1. (111) Cr3GaC surface [Pm-3m, cubic], outermost layer C, subsurface Cr3Ga and, on the other side, outermost layer Cr3Ga, subsurface C: r2SCAN mean surface energy 2.18 J/m², mean tensile surface stress averaged over directions 0.0 N/m